At the DFT-PBEsol level, a Sn-on-Sb substitution in Y2Pt9Sb (P4/mmm, no. 123) (substitution level 1/4) shows a density of states N(E) averaged over approximately EF ± 0.4 eV of 0.502 states/eV per atom.
At the DFT-PBEsol level, a Cu-on-Ir substitution in W2Ru5Ir (I4/mmm, no. 139) (substitution level 1/4) shows a density of states N(E) averaged over approximately EF ± 0.4 eV of 0.780 states/eV per atom.
According to DFT-PBEsol, a neutral Al vacancy in TiFe2Al (Fm-3m) (32-atom cell) has an average outward movement of the atoms coordinating the defect site of -0.144 angstrom and a maximum change in position of a host atom of 0.144 angstrom.
According to DFT-PBEsol, MoRh2 (Pnma, no. 62) has a density of states N(E) averaged over approximately EF ± 0.4 eV of 0.676 states/eV per atom, a GH of 154.0 GPa, a modulus of elasticity (Hill average) of 394.5 GPa, a ν_VRH of 0.281, a speed of sound (longitudinal, polycrystalline) of 6.505 km s⁻¹ and a transverse acoustic velocity vT in polycrystalline form of 3.590 km s⁻¹.
At the r2SCAN+rVV10 level, a neutral O vacancy (site 1 of 4) in HgB4O7 (Pmn21) (48-atom cell) (remark: doubtful) shows a total spin moment ms of the cell of 0.312 μB and a maximum atom-resolved spin moment of 0.392 μB.
According to optB86b-vdW, a Pt-on-Ni substitution in IrNi2 (I4/mmm, no. 139) (substitution level 1/18) has a density of states N(E) averaged over approximately EF ± 0.4 eV of 1.681 states/eV per atom.
At the DFT-r2SCAN level, silver nickel oxide(100) surface (C2/m, no. 12) (10.4-Å-thick slab) shows an IP of 5.36 eV.
At the PET-OMat-S (machine-learned potential) level, Ga2AlPAs2(010) surface (Imm2, no. 44) (5.9-Å-thick slab) shows a γ_surf of 0.61 J/m2.